{"compound": "Al(tBu)3 adsorbed on hydroxylated α-Al2O3(0001), with 15.3 bridging OH per nm²", "system": "coverage 0.73 per nm², intact", "method": "ωB97M-V//r2SCAN+rVV10", "remark": "not checked against measurements; a bond of the surface opens", "adsorption energy (negative if bound) [eV]": -1.00}
{"compound": "P located at the Σ7 (0001) twist grain boundary of hcp Ru", "system": "most stable site, one solute atom per 1.33 nm²", "method": "DFT (r2SCAN)", "shortest P-Ru distance from the solute [Å]": 2.31, "Bader charge of the P solute [e]": -0.27, "Voronoi volume of the P solute [Å³]": 13.3}